Calculated properties

## ScCsTe2 (R-3m, No. 166)
r²SCAN+rVV10 results
shear modulus: 20 GPa
Young's modulus: 50 GPa

## LuRbF4 (P21/c, No. 14)
r2SCAN results
shear modulus: 19 GPa
Young's modulus: 47 GPa

## Mo6Nb8O7 (P4/mmm, No. 123)
r2SCAN results
shear modulus: 123 GPa
Young's modulus: 318 GPa

## Be8Ni4Ti (I4/mmm, No. 139)
r2SCAN results
shear modulus: 51 GPa
Young's modulus: 140 GPa

## Cs4Te2Se3S (P1, No. 1)
r²SCAN+rVV10 results
shear modulus: 10 GPa
Young's modulus: 24 GPa

## Ag2SiO3 (Cmc21, No. 36)
r2SCAN results
shear modulus: 24 GPa
Young's modulus: 66 GPa

## Co3RhO6 (R3)
r2SCAN results
shear modulus: 150 GPa
Young's modulus: 381 GPa

## ZrBa2PoO6 (Fm-3m, No. 225)
r2SCAN results
shear modulus: 78 GPa
Young's modulus: 197 GPa